DFT results

Calculations on Nb5V2 [I4/mmm, No. 139] with v2-sregTM (remark: doubtful: the average over energy may be far from the value at the Fermi level itself, and can even change the other way) yield a mean density of states in a window of roughly ±0.2 eV centred on E_F of 1.538 states/eV per atom.
With WC, we obtain for face-centered cubic Ag a mean density of states in a window of roughly ±0.2 eV centred on E_F of 0.270 states/eV per atom and a Fermi velocity averaged over the Fermi surface of 14.02 10⁵ m/s.
Calculations on Ti3Fe2Pd [P4/mmm, No. 123] with GGA-PBEsol yield a mean density of states in a window of roughly ±0.2 eV centred on E_F of 0.680 states/eV per atom.
Calculations on Ni2CoSn [F-43m, No. 216] with r²SCAN yield a mean density of states in a window of roughly ±0.2 eV centred on E_F of 0.865 states/eV per atom, a Fermi velocity averaged over the Fermi surface of 3.944 10⁵ m/s, a spin polarization around the Fermi energy of -53.21 % and a maximum local spin moment of 1.708 μB.
Calculations on RuIrNi3Al5 [Cm, No. 8] with vdW-DF-C09 yield a mean density of states in a window of roughly ±0.2 eV centred on E_F of 0.506 states/eV per atom.
With GGA-PBEsol, we obtain for a 2D sheet of VOCl (+1.2% biaxial strain in its plane) a mean density of states in a window of roughly ±0.2 eV centred on E_F of 0.785 states/eV per atom, a spin polarization around the Fermi energy of 99.89 %, a maximum local spin moment of 1.799 μB, a total energy per atom referenced to zero strain of 2.594 meV/atom and an average in-plane stress (tensile positive) of 1.846 N/m.
With GGA-PBEsol, we obtain for Ru7Al [Fm-3m, No. 225] (remark: doubtful) a mean density of states in a window of roughly ±0.2 eV centred on E_F of 1.138 states/eV per atom.
With r²SCAN, we obtain for CoMnNi4 [Pm] a mean density of states in a window of roughly ±0.2 eV centred on E_F of 0.839 states/eV per atom, a spin polarization around the Fermi energy of -63.17 % and a maximum local spin moment of 3.574 μB.
Calculations on NbW2S3Te3 [Cm] with rVV10 yield a mean density of states in a window of roughly ±0.2 eV centred on E_F of 0.425 states/eV per atom.
With OFR2, we obtain for MnCuZn6 [P4/mmm] a mean density of states in a window of roughly ±0.2 eV centred on E_F of 0.330 states/eV per atom, a spin polarization around the Fermi energy of -25.39 % and a maximum local spin moment of 3.156 μB.
With r²SCAN, we obtain for Ni3SbI3 [Pm] a mean density of states in a window of roughly ±0.2 eV centred on E_F of 0.954 states/eV per atom.
With GGA-PBEsol, we obtain for V4TiC5 [R-3m] (at 3 GPa) a mean density of states in a window of roughly ±0.2 eV centred on E_F of 0.415 states/eV per atom.
With TM, we obtain for CoNiB2 [Amm2, No. 38] a mean density of states in a window of roughly ±0.2 eV centred on E_F of 0.501 states/eV per atom and a Fermi velocity averaged over the Fermi surface of 3.378 10⁵ m/s.
With TASK, we obtain for PuRh2Si2 [I4/mmm, No. 139] (remark: not the ground state) a mean density of states in a window of roughly ±0.2 eV centred on E_F of 0.916 states/eV per atom, a spin polarization around the Fermi energy of 62.95 % and a maximum local spin moment of 5.331 μB.
Calculations on ordered TiBr2.5Cl0.5 [Amm2, No. 38] with LDA yield a mean density of states in a window of roughly ±0.2 eV centred on E_F of 0.700 states/eV per atom.
Calculations on Sc3Zr2Co2 [C2/m] (at 8 GPa) with r²SCAN yield a mean density of states in a window of roughly ±0.2 eV centred on E_F of 0.958 states/eV per atom.
Calculations on In2B2As3Sb [Fmm2, No. 42] with GGA-PBEsol yield a mean density of states in a window of roughly ±0.2 eV centred on E_F of 0.100 states/eV per atom.
Calculations on UCo2Ge2 [I4/mmm, No. 139] with HSE06 yield a mean density of states in a window of roughly ±0.2 eV centred on E_F of 0.442 states/eV per atom, a spin polarization around the Fermi energy of -23.42 % and a maximum local spin moment of 1.781 μB.
With GGA-PBEsol, we obtain for Zr5WZn2 [I4/mmm, No. 139] (-2% biaxial strain in the (110) plane) a mean density of states in a window of roughly ±0.2 eV centred on E_F of 1.064 states/eV per atom, a total energy per atom referenced to zero strain of 4.200 meV/atom and an average in-plane stress (tensile positive) of -1.842 GPa.
Calculations on NbPtCu4 [F-43m] (+3.6% biaxial strain in the (001) plane, other dimensions held) with SG4 yield a mean density of states in a window of roughly ±0.2 eV centred on E_F of 0.612 states/eV per atom, a total energy per atom referenced to zero strain of 42.87 meV/atom and an average in-plane stress (tensile positive) of 14.13 GPa.
Calculations on HgCu4S5 [I-4] with GGA-PBEsol yield a mean density of states in a window of roughly ±0.2 eV centred on E_F of 0.711 states/eV per atom.
Calculations on Li4RuO4 [I4/m, No. 87] with r²SCAN yield a mean density of states in a window of roughly ±0.2 eV centred on E_F of 0.286 states/eV per atom, a spin polarization around the Fermi energy of 85.61 %, a G_H of 34.66 GPa, an aggregate Young's modulus Y (VRH) of 90.84 GPa, a C11 of 132.2 GPa and a C12 of 68.72 GPa.
Calculations on Mn3As [Pm-3n] with HISS yield a mean density of states in a window of roughly ±0.2 eV centred on E_F of 0.517 states/eV per atom, a spin polarization around the Fermi energy of -71.01 % and a maximum local spin moment of 3.450 μB.
With SOGGA, we obtain for CaIrAl4Si2 [P4/mmm, No. 123] a mean density of states in a window of roughly ±0.2 eV centred on E_F of 0.201 states/eV per atom.